Simulation summary

[r2SCAN+rVV10//rev-vdW-DF2] CHCHCHCHCH adsorbed on the Si-terminated (101̄1) surface of hexagonal MoSi₂ (remark: the same calculation in rev-vdW-DF2 missed its lab check): formation energy relative to CH₄(g) and H₂(g) = 5.36 eV
[transition-state theory on rev-vdW-DF2//r2SCAN+rVV10] clean (0001) facet of Ru, tricarbonyl(trimethylenemethane)ruthenium adsorbed on a full inhibitor layer of butylamine (bound by BuNH2 → C4H10N* + ½ H2; 2.5 per nm²), surface cell area 1.57 nm², p = 10 Pa (remark: not checked against measurements; it binds more strongly between the inhibitors; with estimated vibrations): log10 of the equilibrium fractional coverage by the intact molecule at 250 °C, ignoring reactions = -9.4
[binary-encounter-Bethe (BEB) theory on Hartree-Fock orbitals with an ωB97M-V threshold] gaseous SiH2I, name: iodosilyl radical (remark: not checked against measurements): total electron-impact ionization cross section at 70 eV = 9.37 Å², total electron-impact ionization cross section at 100 eV = 8.52 Å², total electron-impact ionization cross section at 200 eV = 6.13 Å², total electron-impact ionization cross section at 500 eV = 3.34 Å², total electron-impact ionization cross section at 1000 eV = 1.96 Å²
[PBEsol] D024 ZrPt3 in P63/mmc, r2SCAN structure: areal ballistic conductance for transport normal to the (0001) plane = 0.155 ×10¹⁵ S/m², areal ballistic conductance for transport normal to the (101̄0) plane = 0.0927 ×10¹⁵ S/m², areal ballistic conductance for transport normal to the (112̄0) plane = 0.0926 ×10¹⁵ S/m², areal ballistic conductance for transport normal to the (101̄1) plane = 0.109 ×10¹⁵ S/m²
[r2SCAN on r2SCAN+rVV10 geometries] hydroxylated monoclinic ZrO2(-111), with 4.5 bridging OH per nm², Cl atom (in Cl2HHfO; bonded to Hf, and to Zr of the surface) of the adsorbed product of the step O-HfCl3* + H2O → O-HfCl2(OH)* + HCl (earlier: HfCl4 binds at O-H and loses Cl as HCl), coverage 0.75 per nm² (remark: the product may have lower forms): ground-state q_Bader(Cl) = -0.70 e, Bader charge on core-ionised Cl, counting the hole's positive charge = 0.04 e, change in adsorbate Bader electron population from the ground state to the core-hole state (overestimates electron transfer) = 0.22
[r2SCAN] a-In-Zn-O (cation ratio In:Zn = 1:5), O atom (bonded to 1 In and 3 Zn; 3.36 Å from the defect) at an O vacancy (charge +2; the missing O was bonded to 3 In and 2 Zn; nearest metals In at 2.5 Å, In at 2.5 Å, Zn at 2.5 Å, In at 2.6 Å and Zn at 2.7 Å) (remark: such values missed their lab check; a learned potential made the glass; the sign means little, as η is near 1): ¹⁷O C_Q = 1.40 MHz, quadrupole asymmetry parameter η = 0.95
[r2SCAN] Si-I, complex of substitutional nitrogen and substitutional tin, charge -1, Cs but nearly C3v symmetry, local vibrational mode: the 2nd highest of 2: harmonic ¹⁴N → ¹⁵N isotope shift for the defect N atom = -16.9 cm-1, isotopic shift Δν in the harmonic approximation (³⁰Si relative to ²⁸Si at a site 1.84 Å from the N of the defect) = -2.7 cm-1
[r2SCAN+rVV10//rev-vdW-DF2] the reaction CH3CH2I* → CH3CHI* + H* on Mo(110) (remark: the same calculation in rev-vdW-DF2 missed its lab check; the path may rise further; only an estimate, as no saddle converged; a reactant or product has no intact minimum; further bonds break past the saddle): barrier height from the adsorbed reactant to the transition state = 0.29 eV, transition-state energy relative to the gas-phase reactant = -1.26 eV
[HSE06 on r2SCAN geometries] am-In₂O₃, O atom (bonded to 3 In; 2.47 Å from the defect) at interstitial H (charge -1; as H on metal; nearest metals In at 2.0 Å, In at 2.0 Å, In at 2.6 Å, In at 2.8 Å and In at 3.4 Å) (remark: such values missed their lab check; a learned potential made the glass; usually not the lowest form at this charge): ¹⁷O C_Q = 3.87 MHz
[one-shot HSE06 on r2SCAN+rVV10 orbitals and geometries] isolated AlN(0001) slab of 3 cation planes built from the P6_3mc wurtzite phase, 3 each of F⁻ and H⁺ adsorbed on the positive and negative surfaces, respectively, per 2×2 cell of 33 Å² (remark: not checked against measurements): γ_surf (mean of both faces, relative to the crystal and free HF at 0 K) = -0.07 J/m2, E − E(bulk P63mc wurtzite + free HF) at 0 K = -22.8 meV per cation
[HSE06 on r2SCAN geometries] a-Ga-Zn-O (cation ratio Ga:Zn = 1:5), Zn atom (neighbours O at 1.87, 1.92, 2.16 and 2.20 Å; nearest metal Zn at 2.84 Å; 4.93 Å from the defect) at an O vacancy (charge +1; the missing O was bonded to 4 Zn; nearest metals Zn at 1.6 Å, Zn at 2.1 Å, Zn at 2.7 Å, Zn at 2.7 Å and Ga at 3.2 Å) (remark: a learned potential made the glass; this form is never the stable one in HSE06): site-projected s spin magnetisation (PAW sphere) = 0.002 electrons, p-orbital spin population in the atom's PAW sphere = 0.002 electrons, on-site d spin population (PAW sphere) = 0.001 electrons
[r2SCAN] amorphous InGaZnO4 (cooled at 270 K/ps), O atom (bonded to 3 In; 2.89 Å from the defect) at an O vacancy holding one H (charge +1; as H on metal; the missing O was bonded to 2 In and 2 Zn; nearest metals Zn at 1.7 Å, Zn at 2.0 Å, In at 2.1 Å, In at 3.0 Å and In at 3.5 Å) (remark: such values missed their lab check; a learned potential made the glass): ¹⁷O C_Q = 6.71 MHz, quadrupole asymmetry parameter η = 0.54
[ωB97M-V/SMD//B3LYP-D4] aqueous cleavage of the Si-C bond of SiF-CH2 at a corner of the cage Si4(CH2)6, whose other corners bear H (a cluster model of SiC) by water, +3 explicit H2O, pure H2O, associative (remark: this method missed its lab check): ΔE_el(separated reactants → reactant complex) = -24.9 kJ/mol, electronic energy of the first saddle point (Si–O bond formation) measured from the separated reactants = 74.1 kJ/mol, ΔE_el (separated reactants → INT1 adduct) = 68.9 kJ/mol, ΔE(TS2, 2 H transfers) relative to separated reactants = 100.2 kJ/mol, electronic energy ΔE of intermediate 2 (adduct) referenced to the free reactants = 99.3 kJ/mol, E_el(TS3, Si–C breaking and H transfer) − E_el(separated reactants) = 157.0 kJ/mol
[HSE06] GeSi3 in P-4m2, Ti on Ge's site, an ordered alloy (remark: this method missed its lab check): only stable charge state = 0.00 e
[HSE06 on r2SCAN geometries] amorphous In-Ga-Zn oxide (In:Ga:Zn = 1:1:2), O atom (bonded to 2 In and 2 Zn at 1.93 to 2.22 Å), defect-free, quenched sample 2 (remark: such values missed their lab check; a learned potential made the glass): ¹⁷O C_Q = -1.62 MHz
[r2SCAN+rVV10] a free-standing (001) film of 6 cation layers cut from polar orthorhombic (Pca21) ZrO2, polar axis c, 1×2 cell, with 2 × (OH⁻ added on the positive face and H⁺ added on the negative face), doped with 1 Ti for Zr per 53 Å² cell, dopants in the outermost cation layer at the polarization's negative face (remark: not checked against measurements; sensitive to the arrangement of H): change in E_vac(positive polar face) − E_vac(negative polar face) due to doping = -0.02 eV
[harmonic transition-state theory on r2SCAN+rVV10//rev-vdW-DF2] CH₃I(ads) → CH₃(ads) + I(ads) on the Ir(111) surface (remark: the same calculation in rev-vdW-DF2 missed its lab check on barriers): log10 of the forward rate coefficient in s⁻¹ at 200 °C = 8.0, log10 of the forward rate coefficient in s⁻¹ at 300 °C = 8.9, log10 of the forward rate coefficient in s⁻¹ at 400 °C = 9.5, log10 k_b (s⁻¹ per site, unit coverages) at 300 °C = -4.7, log10 of the probability of reaction per surface impingement from the gas at 300 °C = 0.0
[HSE06] an O vacancy with added H near the interface of amorphous Al2O3 on amorphous InGaZnO4, 6.4 Å into the amorphous InGaZnO4 from interface 1 (remark: one site in one model; the defect moves or rebonds away from this site; a lower structure may be missing; the passivant doesn't stay bonded at the defect; includes a wider rearrangement of the stack; not checked against measurements): passivation reaction energy at the midgap Fermi level of amorphous InGaZnO₄, chemical potential set by H₂ molecules (negative if exothermic) = -1.93 eV
[PBEsol] N-substituted t-phase HfO₂ (space group P42/nmc), 9.38% of anion sites N, 4.69% of O sites vacant for charge compensation, unstrained Hf₃₂O₅₅N₆ supercell (remark: not checked against measurements; the tetragonal cell has distorted in this method): minimum pseudocubic lattice parameter = 5.059 Å, middle pseudocubic lattice parameter = 5.060 Å, longest pseudocubic lattice constant = 5.118 Å
[B2GP-PLYP-D3(BJ)//ωB97X-D3(BJ)] gaseous Ti(C5Me5)(OMe), name: methoxo(pentamethylcyclopentadienyl)titanium (remark: not checked against measurements; a ground state's spin is unsure; spin-contaminated; an electronic state is unsure; more diffuse functions might bind the anion more): adiabatic electron affinity (AEA) = -0.08 eV, VDE of the anion = -0.09 eV
[r2SCAN+SOC] HfOsSi in Ima2, orthorhombic, r²SCAN geometry, c < a < b setting: (ρ₀λ)_a, constant mean free path = 17.5 ×10⁻¹⁶ Ω m², resistivity–mean free path product for transport along b, constant-λ approximation = 70.7 ×10⁻¹⁶ Ω m², (ρ₀λ)_c, constant mean free path = 58.9 ×10⁻¹⁶ Ω m², ρλ (constant λ, from direction-averaged σ) = 34.0 ×10⁻¹⁶ Ω m²
[PBE0-D3(BJ)//ωB97X-D3(BJ)] gaseous SnMeBr3, name: tribromo(methyl)tin (remark: not checked against measurements): ionization energy without geometry relaxation = 10.13 eV, adiabatic ionisation potential (AIP) = 9.66 eV, E(neutral) − E(anion) with both at the neutral equilibrium geometry = 0.73 eV, adiabatic electron affinity (AEA) = 2.00 eV, VDE of the anion = 3.07 eV
[ωB97M-V//ωB97X-D3(BJ)] gas-phase dissociative ionization e⁻ + SnMe3I → SnMe2I⁺ + CH3 + 2 e⁻ (remark: not checked against measurements): minimum energy thermochemically required for the reaction at 0 K = 9.72 eV
[harmonic transition-state theory on RPBE//rev-vdW-DF2] the reaction AlI* + H* → Al* + HI* on Al-terminated Al3Ti(110) (remark: only an estimate, as no saddle converged): log10 of the forward rate constant in site⁻¹ s⁻¹ at 200 °C and unit coverages = -7.6, log10 of the forward rate constant in site⁻¹ s⁻¹ at 300 °C and unit coverages = -3.9, log10 of the forward rate constant in site⁻¹ s⁻¹ at 400 °C and unit coverages = -1.3, log10 k_b (s⁻¹ per site, unit coverages) at 300 °C = 7.8